Simulation summary

* bare TiN(100) surface, tris(cyclopentadienyl)lanthanum adsorbed on a full inhibitor layer of butanethiol (bound by BuSH → C4H9S* + ½ H2; 5.6 per nm²), less one molecule per cell,, in-plane cell area 1.78 nm², pressure of the gas 10 Pa: transition-state theory on rev-vdW-DF2//r2SCAN+rVV10 (remark: not checked against measurements; the reference layer relaxed to a lower form; with estimated vibrations) log10 of the fractional coverage of physisorbed or chemisorbed intact molecules in equilibrium with the gas at 250 °C, not counting reactions -6.1